{"formula": "3C-carborundum", "case": "H at the C position, neutral defect with 1 unpaired electron, hydrogen relaxed off-center", "xc": "PBEsol (partly with r2SCAN force constants) + T-matrix and Boltzmann transport", "remark": "the same calculation in r2SCAN missed its lab check; leaves out scattering by the defect's spin or reorientation; may not be converged in the phonon mesh; from a small supercell, whose images affect the defect strongly", "lattice thermal conductivity at 300 K (1e17 defects/cm³) [W/(m K)]": 480, "lattice thermal conductivity at 300 K (1e18 defects/cm³) [W/(m K)]": 459, "lattice thermal conductivity at 300 K (1e19 defects/cm³) [W/(m K)]": 351, "lattice thermal conductivity at 300 K (1e20 defects/cm³) [W/(m K)]": 174}
{"formula": "beta-Si3N4", "sg": "P63/m", "case": "Zn on Si's site, charge -2, no free-carrier scattering, averaged over directions", "xc": "PBEsol (partly with r2SCAN force constants) + T-matrix and Boltzmann transport", "remark": "the same calculation in r2SCAN missed its lab check on dopants that give free carriers; the defect's scattering is probably a little low; may not be converged in the phonon mesh; this method makes the pure crystal's conductivity far too high", "lattice thermal conductivity at 300 K (1e17 defects/cm³) [W/(m K)]": 162, "lattice thermal conductivity at 300 K (1e18 defects/cm³) [W/(m K)]": 158, "lattice thermal conductivity at 300 K (1e19 defects/cm³) [W/(m K)]": 128, "lattice thermal conductivity at 300 K (1e20 defects/cm³) [W/(m K)]": 64.6}
{"formula": "Ge (germanium)", "case": "substitutional Bi, charge +1, defect conc. 1E20 cm-3, w/o free-carrier scattering", "xc": "r2SCAN + T-matrix and Boltzmann transport", "remark": "this method missed its lab check on dopants that give free carriers", "lattice thermal conductivity at 300 K (free paths limited by boundaries to 20 nm) [W/(m K)]": 6.86, "lattice thermal conductivity at 300 K (free paths limited by boundaries to 100 nm) [W/(m K)]": 13.0, "lattice thermal conductivity at 300 K (free paths limited by boundaries to 1000 nm) [W/(m K)]": 20.8}
{"formula": "ZnO (zinc monoxide)", "case": "Hf at the Zn position, direction-averaged, q = +2, n_def = 1e20 cm⁻³, carrier-phonon scattering not included", "xc": "PBEsol (partly with r2SCAN force constants) + T-matrix and Boltzmann transport", "remark": "the same calculation in r2SCAN missed its lab check on dopants that give free carriers; the defect's scattering is probably a little low; the change in the bonds probably reaches beyond the atoms calculated", "lattice thermal conductivity at 300 K (free paths limited by boundaries to 20 nm) [W/(m K)]": 8.19, "lattice thermal conductivity at 300 K (free paths limited by boundaries to 100 nm) [W/(m K)]": 13.6, "lattice thermal conductivity at 300 K (free paths limited by boundaries to 1000 nm) [W/(m K)]": 19.1}
{"formula": "GaP (gallium monophosphide)", "case": "H interstitial defect, charge +1, defect conc. 1E20 cm-3, w/o free-carrier scattering", "xc": "r2SCAN + T-matrix and Boltzmann transport", "remark": "this method missed its lab check on dopants that give free carriers; the defect's scattering is probably a little low; rough, as an atom is too loosely held to be harmonic", "lattice thermal conductivity at 300 K (with only the defect's force-constant change, as if it had no mass) [W/(m K)]": 35.9}
{"formula": "monoclinic HfO2", "sg": "P21/c", "case": "interstitial H, charge -1, no free-carrier scattering, 1e20 defects/cm³, averaged over directions", "xc": "PBEsol (partly with r2SCAN force constants) + T-matrix and Boltzmann transport", "remark": "the same calculation in r2SCAN missed its lab check on dopants that give free carriers; the defect's scattering is probably a little low; the host's anharmonic force constants fit less well than usual", "lattice thermal conductivity at 300 K (with only the defect's force-constant change, as if it had no mass) [W/(m K)]": 11.5}
{"formula": "cubic indium sesquioxide", "case": "Fe at the In position, In site with S6 symmetry, neutral charge state, 5 unpaired electrons", "xc": "HSE06 (partly with r2SCAN force constants) + T-matrix and Boltzmann transport", "remark": "the same calculation in r2SCAN missed its lab check; leaves out scattering by the defect's spin or reorientation", "lattice thermal conductivity at 300 K (1e17 defects/cm³) [W/(m K)]": 12.8, "lattice thermal conductivity at 300 K (1e18 defects/cm³) [W/(m K)]": 12.8, "lattice thermal conductivity at 300 K (1e19 defects/cm³) [W/(m K)]": 12.7, "lattice thermal conductivity at 300 K (1e20 defects/cm³) [W/(m K)]": 12.4, "lattice thermal conductivity at 300 K (1e21 defects/cm³) [W/(m K)]": 10.6}
{"formula": "rhombohedral ZnInGaO4 (IGZO)", "sg": "R3m", "case": "Sb at the Ga position, direction-averaged, ordered cell, neutral charge state, n_def = 1×10^20 cm^-3", "xc": "PBEsol (partly with r2SCAN force constants) + T-matrix and Boltzmann transport", "remark": "the same calculation in r2SCAN missed its lab check; the real, disordered material conducts heat much less well", "lattice thermal conductivity at 300 K (free paths limited by boundaries to 20 nm) [W/(m K)]": 4.52, "lattice thermal conductivity at 300 K (free paths limited by boundaries to 100 nm) [W/(m K)]": 7.05, "lattice thermal conductivity at 300 K (free paths limited by boundaries to 1000 nm) [W/(m K)]": 10.9}
{"formula": "zinc-blende GeSi", "sg": "F-43m", "case": "Ta at the Si position, ordered model, q = +1, Ta relaxed off-site, interstitial–vacancy-like geometry, without phonon–carrier scattering, n_def = 1×10²⁰ cm⁻³", "xc": "r2SCAN + T-matrix and Boltzmann transport", "remark": "this method missed its lab check on dopants that give free carriers; the real, disordered material conducts heat much less well", "lattice thermal conductivity at 300 K (with only the defect's mass change) [W/(m K)]": 43.1, "lattice thermal conductivity at 300 K (with only the defect's force-constant change) [W/(m K)]": 38.6}
{"formula": "monoclinic gallia", "case": "As at the O position, As off-center from the threefold O site adjoining two tetrahedrally coordinated Ga, charge state -1, at 1×10²⁰ defects cm⁻³, direction-averaged, excluding scattering by free carriers", "xc": "HSE06 (partly with r2SCAN force constants) + T-matrix and Boltzmann transport", "remark": "the same calculation in r2SCAN missed its lab check on dopants that give free carriers; the defect's scattering is probably a little low", "lattice thermal conductivity at 300 K (free paths limited by boundaries to 20 nm) [W/(m K)]": 4.59, "lattice thermal conductivity at 300 K (free paths limited by boundaries to 100 nm) [W/(m K)]": 6.81, "lattice thermal conductivity at 300 K (free paths limited by boundaries to 1000 nm) [W/(m K)]": 10.0}
{"formula": "InP (indium monophosphide)", "case": "Er at the In position, N_defect = 1E+20 cm-3, zero defect charge", "xc": "HSE06 (partly with r2SCAN force constants) + T-matrix and Boltzmann transport", "remark": "the same calculation in r2SCAN missed its lab check", "lattice thermal conductivity at 300 K (free paths limited by boundaries to 20 nm) [W/(m K)]": 4.07, "lattice thermal conductivity at 300 K (free paths limited by boundaries to 100 nm) [W/(m K)]": 9.11, "lattice thermal conductivity at 300 K (free paths limited by boundaries to 1000 nm) [W/(m K)]": 17.4}
{"formula": "GaAs (gallium monoarsenide)", "case": "La at the Ga position, neutral, La relaxed off-center, defect concentration 1 × 10²⁰ cm⁻³", "xc": "PBEsol (partly with r2SCAN force constants) + T-matrix and Boltzmann transport", "remark": "the same calculation in r2SCAN missed its lab check; from a small supercell, whose images affect the defect strongly", "lattice thermal conductivity at 300 K (with only the defect's mass change) [W/(m K)]": 27.4, "lattice thermal conductivity at 300 K (with only the defect's force-constant change) [W/(m K)]": 16.6}
{"formula": "GaN (gallium mononitride)", "case": "Ba at the Ga position, direction-averaged, q = -1, n_def = 1e20 cm⁻³, carrier-phonon scattering not included", "xc": "r2SCAN + T-matrix and Boltzmann transport", "remark": "this method missed its lab check on dopants that give free carriers; the defect's scattering is probably a little low", "lattice thermal conductivity at 300 K (with only the defect's force-constant change) [W/(m K)]": 94.1}
{"formula": "cubic boron nitride", "case": "Ta at the B position, neutral charge state, spin moment 2 μB, defect density 1×10²⁰ cm⁻³", "xc": "r2SCAN + T-matrix and Boltzmann transport", "remark": "this method missed its lab check; leaves out scattering by the defect's spin or reorientation", "lattice thermal conductivity at 300 K (with only the defect's mass change) [W/(m K)]": 318, "lattice thermal conductivity at 300 K (with only the defect's force-constant change) [W/(m K)]": 308}
{"formula": "AlSb", "sg": "F-43m", "case": "C on Sb's site, charge -1, no free-carrier scattering, 1e20 defects/cm³", "xc": "r2SCAN + T-matrix and Boltzmann transport", "remark": "this method missed its lab check on dopants that give free carriers; the defect's scattering is probably a little low", "lattice thermal conductivity at 300 K (with only the defect's force-constant change) [W/(m K)]": 30.3}
{"formula": "AlN (aluminium nitride)", "case": "Cl at the N position, neutral, Cl relaxed off-center, directionally averaged", "xc": "HSE06 (partly with r2SCAN force constants) + T-matrix and Boltzmann transport", "remark": "the same calculation in r2SCAN missed its lab check; the change in the bonds probably reaches beyond the atoms calculated; rough, as it's largely extrapolated to long waves", "lattice thermal conductivity at 300 K (1e21 defects/cm³) [W/(m K)]": 24.7}